First-principles data

compound & system & theory & remark & reaction free energy (25 °C, 1 bar of each gas) [eV] & reaction free energy (400 °C, 1 bar of each gas) [eV] & reaction free energy (900 °C, 1 bar of each gas) [eV] \\
\hline
a-GeSe2 & reaction Ge-Se + H2O → Ge-OH + H-Se of one molecule with one Ge-Se bond, attack on Ge bonded to 4 Se, cleaving one typical 2.39 Å bond to Se that bridges 2 Ge at 78° & r²SCAN+rVV10 & this method missed its lab check on reaction energies; a learned potential made the glass & 0.80 & 1.39 & 2.11 \\
a-Ga2O3 & reaction Ga-O + HCl → Ga-Cl + H-O of one molecule with one Ga-O bond, for one representative 1.84 Å Ga–O bond, attacked Ga coordinated by 4 O, leaving O by 3 Ga, at 114° and 114° to the breaking bond & r²SCAN+rVV10 & this method missed its lab check on reaction energies; a learned potential made the glass; other bonds change too; the search is unsure in glasses with a metal; the molecule falls apart with no barrier; the attacked bond doesn't fully break & 1.38 & 2.00 & 2.81 \\
H-containing amorphous SiOCN (11 at.% H, simulated as Si40O40N18C10H14) & reaction Si-O + CH3OH → Si-OCH3 + H-O of one molecule with one Si-O bond, at one 1.68 Å bond picked for a low product, with the attacked Si bonded to 2 O, 1 N and 1 C, and the leaving O to 2 Si at an angle of 153° to the bond & r²SCAN+rVV10 & this method missed its lab check on reaction energies; the glass is a bond-switching model & -0.32 & 0.35 & 1.21 \\
amorphous In2O3 & reaction In-O + H2S → In-SH + H-O of one molecule with one In-O bond, at one 2.15 Å bond picked as typical, with the attacked In bonded to 6 O, and the leaving O to 3 In at angles of 90° and 119° to the bond & r²SCAN+rVV10 & this method missed its lab check on reaction energies; a learned potential made the glass; other bonds change too; the search is unsure in glasses with a metal; the molecule falls apart with no barrier & 2.31 & 3.01 & 3.91 \\
a-Al3O3N & reaction Al-O + NH3 → Al-NH2 + H-O of one molecule with one Al-O bond, one representative bond, length 1.98 Å, reacting Al center with 3 O and 2 N neighbors, departing O with 3 Al at 88° and 123° relative to the bond & r²SCAN+rVV10 & this method missed its lab check on reaction energies; a learned potential made the glass; other bonds change too; the search is unsure in glasses with a metal & 3.02 & 3.68 & 4.53 \\